Computed values

Task: estimate the DFT-r2SCAN result for La2Pt4ZnGe3 (P-4m2).
Answer: states at the Fermi level per eV per atom of its element (La 5d) 0.71, states at the Fermi level per eV per atom of its element (La 4f) 0.079, states at the Fermi level per eV per atom of its element (Pt 5d) 0.32, states at the Fermi level per eV per atom of its element (Zn 3d) 0.010, states at the Fermi level per eV per atom of its element (Ge 4s) 0.029 and states at the Fermi level per eV per atom of its element (Ge 4p) 0.40

Q: What does DFT-r2SCAN give for Hf2TiPd4P4 (Pm)?
A: The states at the Fermi level per eV per atom of its element (Hf 5d) is 0.13, the states at the Fermi level per eV per atom of its element (Ti 3d) is 0.34, the states at the Fermi level per eV per atom of its element (Pd 4d) is 0.058 and the states at the Fermi level per eV per atom of its element (P 3p) is 0.057.